| crystal | space group | theory | V/N [Å3/atom] |
|---|---|---|---|
| La2NiCd4Ge2 | I4/mmm | vdW-DF2 | 26.5 |